Calculated properties

Calculations on RbTlSiSe3 (No. 1) with DFT (PBEsol) yield a mean electronic relative permittivity of 6.089 and a long-wavelength refractive index (mean over directions) of 2.468.
Experimentally, HfO2 (phase not stated) has an electronic permittivity of 4 (from refractive index squared) and a refractive index of 1.95 (infrared). With DFT (PBEsol), we obtain for HfO2 (No. 29) a mean electronic relative permittivity of 5.131 and a long-wavelength refractive index (mean over directions) of 2.265.
With SOGGA, we obtain for BeSiP2 (No. 122) (remark: doubtful) a mean electronic relative permittivity of 9.823 and a long-wavelength refractive index (mean over directions) of 3.134.
With r²SCAN+D3(BJ)-ATM, we obtain for CaV2O6 (C2/m) a mean electronic relative permittivity of 3.735 and a long-wavelength refractive index (mean over directions) of 1.933.
Calculations on SrAs2Se2S2 (P1) with DFT (r2SCAN) yield a mean electronic relative permittivity of 6.677 and a long-wavelength refractive index (mean over directions) of 2.584.
With DFT (r2SCAN), we obtain for ordered Cs0.5K0.5CdCl2Br (No. 139) a mean electronic relative permittivity of 3.241, a long-wavelength refractive index (mean over directions) of 1.800 and a birefringence (extraordinary less ordinary index) of 0.051.
Calculations on SrV2PdO8 (P-3) with SOGGA11 yield a mean electronic relative permittivity of 5.380, a long-wavelength refractive index (mean over directions) of 2.320 and a birefringence (extraordinary less ordinary index) of -0.288.
Calculations on CuAgGa2Br8 (No. 5) with DFT (r2SCAN) yield a mean electronic relative permittivity of 3.422 and a long-wavelength refractive index (mean over directions) of 1.850.
Calculations on Ba3As2O8 (No. 166) (on the lattice of Ba3Ta2O8) with r²SCAN+D3(BJ)-ATM yield a mean electronic relative permittivity of 3.148, a long-wavelength refractive index (mean over directions) of 1.774 and a birefringence (extraordinary less ordinary index) of 0.017.
With DFT (PBEsol), we obtain for BaSrMgAs2 (No. 36) (at 1.5 GPa) (remark: doubtful) a mean electronic relative permittivity of 9.410 and a long-wavelength refractive index (mean over directions) of 3.067.
With AM05, we obtain for CsAgSnCl6 (No. 149) a mean electronic relative permittivity of 2.735 and a long-wavelength refractive index (mean over directions) of 1.654.
Calculations on ordered CoPSe0.75S0.25 (No. 146) with LDA+U yield a mean electronic relative permittivity of 19.70 and a long-wavelength refractive index (mean over directions) of 4.439.